cadmium hafnate (R-3, rhombohedral), constrained to the MgHfO<sub>3</sub> lattice
functional: DFT (PBEsol)
remark: without LO-TO splitting
highest optical phonon frequency at Γ: 740 cm⁻¹

Ba2LaTaS6 (R-3)
functional: r2SCAN+D3(BJ)
remark: without LO-TO splitting
highest optical phonon frequency at Γ: 430 cm⁻¹

Nb<sub>3</sub>TiC<sub>4</sub> (Pm-3m, cubic), constrained to the Nb<sub>3</sub>CrC<sub>4</sub> lattice
functional: r2SCAN meta-GGA
remark: without LO-TO splitting
highest optical phonon frequency at Γ: 615 cm⁻¹

MoTaZrSi<sub>6</sub> (P2, monoclinic)
functional: DFT (PBEsol)
remark: without LO-TO splitting
highest optical phonon frequency at Γ: 412 cm⁻¹

Al<sub>3</sub>In<sub>2</sub>P<sub>5</sub> (I-4m2, tetragonal), at a pressure of 3 GPa
functional: DFT (PBEsol)
remark: without LO-TO splitting
highest optical phonon frequency at Γ: 456 cm⁻¹

cadmium dichloride (I-42d, tetragonal)
functional: r2SCAN meta-GGA
remark: without LO-TO splitting
highest optical phonon frequency at Γ: 277 cm⁻¹

ramsdellite titanium(IV) oxide, at a pressure of 10 GPa
functional: HISS
remark: without LO-TO splitting
highest optical phonon frequency at Γ: 965 cm⁻¹
experimental value: TiO2 (rutile, P42/mnm) at ambient pressure: highest zone-centre phonon = 826 cm⁻¹ (Raman-active B2g mode)

Fe6ZnGe (P4/mmm), +1.6% biaxial strain in the (001) plane, other dimensions held
functional: DFT (PBEsol)
remark: without LO-TO splitting
highest optical phonon frequency at Γ: 288 cm⁻¹

Fe<sub>2</sub>Sr<sub>2</sub>OS<sub>2</sub>Cl<sub>2</sub> (I4/mmm, tetragonal), [001] axis strained uniaxially by +2%
functional: MACE-MPA-0 (machine-learned potential)
remark: without LO-TO splitting
highest optical phonon frequency at Γ: 289 cm⁻¹

BiAuTe<sub>2</sub> (R-3m, rhombohedral), constrained to the InBiTe<sub>2</sub> lattice
functional: PET-MAD-S 1.6 (machine-learned potential)
remark: without LO-TO splitting
highest optical phonon frequency at Γ: 86 cm⁻¹

BiLaNa<sub>2</sub>Te<sub>4</sub> (P2/m, monoclinic)
functional: PET-MAD-S 1.6 (machine-learned potential)
remark: without LO-TO splitting
highest optical phonon frequency at Γ: 145 cm⁻¹

AuRu<sub>2</sub>Y<sub>3</sub> (P4/mmm, tetragonal), +3% uniaxial deformation along [100], cell otherwise fixed
functional: HSE06 hybrid DFT
remark: without LO-TO splitting
highest optical phonon frequency at Γ: 210 cm⁻¹